{"compound": "C2/m SrBi2O4(100) with an I4/mmm In(101) overlayer", "method": "r2SCAN+rVV10", "shortest interfacial contact distance [Å]": 2.31, "interfacial dipole [eV]": 0.954}
{"compound": "Al0.375In0.625As–In0.1875Al0.1875Ga0.625As0.8125Sb0.1875 heterointerface, (001) orientation, at the in-plane lattice constant of In0.3125Al0.6875As", "method": "HSE06+SOC", "ΔE_c (In0.1875Al0.1875Ga0.625As0.8125Sb0.1875 relative to Al0.375In0.625As) [eV]": 0.0706, "ΔE_v (Al0.375In0.625As relative to In0.1875Al0.1875Ga0.625As0.8125Sb0.1875) [eV]": -0.248, "computed bandgap of Al0.375In0.625As [eV]": 1.17, "computed bandgap of In0.1875Al0.1875Ga0.625As0.8125Sb0.1875 [eV]": 0.997}
{"compound": "P63/mmc Nb2AlC(0001) with an I4/mmm Y2BiO2(001) overlayer", "method": "r2SCAN+rVV10", "work per unit area to separate the interface into two free surfaces [J/m^2]": 3.24, "shortest interfacial contact distance [Å]": 2.80, "ΔΦ (Y2BiO2 relative to Nb2AlC) [eV]": 0.274}
{"compound": "GaP–Al0.1875Ga0.8125As0.125P0.875 heterointerface, (001) orientation, at the in-plane lattice constant of Al0.1875Ga0.8125As0.125P0.875", "method": "HSE06+SOC", "ΔE_c (Al0.1875Ga0.8125As0.125P0.875 relative to GaP) [eV]": -0.0152, "ΔE_v (GaP relative to Al0.1875Ga0.8125As0.125P0.875) [eV]": 0.0505, "computed bandgap of GaP [eV]": 2.14, "computed bandgap of Al0.1875Ga0.8125As0.125P0.875 [eV]": 2.17}
{"compound": "Pnma Mg2SiO4(100) with a P63/mmc MoSe2(0001) overlayer", "method": "r2SCAN+rVV10", "work per unit area to separate the interface into two free surfaces [J/m^2]": 0.462, "shortest interfacial contact distance [Å]": 2.69, "interfacial dipole [eV]": -0.0164}
{"compound": "P4/nmm BaHfN2(001)/Fd-3m Si(100)", "method": "r2SCAN+rVV10 with HSE06 band edges", "ΔE_v (BaHfN2 relative to Si) [eV]": -0.406, "ΔE_c (BaHfN2 relative to Si) [eV]": 0.620}
{"compound": "single-layer SnO in contact with W(110)", "method": "r2SCAN+rVV10", "remark": "the sheet didn't stay whole", "energy per unit area to separate the interface into unrelaxed slabs [J/m^2]": 1.81, "vertical separation d_z at the interface [Å]": 2.58, "work function Φ of the contact [eV]": 5.00, "vacuum-level shift ΔE_vac upon sheet adsorption [eV]": -1.01}
{"compound": "P4/mbm V3B2(110) with an I4/mmm In(101) overlayer, fit 2", "method": "r2SCAN+rVV10", "work per unit area to separate the interface into two free surfaces [J/m^2]": 3.01, "shortest interfacial contact distance [Å]": 2.72, "ΔΦ (In relative to V3B2) [eV]": -0.969}
{"compound": "R3m MoS2(0001) with an I41/amd YSi2(001) overlayer", "method": "r2SCAN+rVV10", "shortest interfacial contact distance [Å]": 2.88, "interfacial dipole [eV]": -0.127}
{"compound": "Pd(001) on CaMoO4(001) (scheelite structure)", "method": "r2SCAN+rVV10 with HSE06 band edges", "barrier height Φ_Bn [eV]": 1.12}
{"compound": "tetragonal BaCu2O2", "space_group": "I41/amd", "method": "r²SCAN", "modulus of rigidity (G) [GPa]": 23, "modulus of elasticity in tension [GPa]": 62}
{"compound": "I41/amd GdVO4(110) on Pnnm FeAs2(001)", "method": "r2SCAN+rVV10", "work per unit area to separate the interface into two free surfaces [J/m^2]": 0.773, "shortest interfacial contact distance [Å]": 1.93, "interfacial dipole [eV]": 0.116}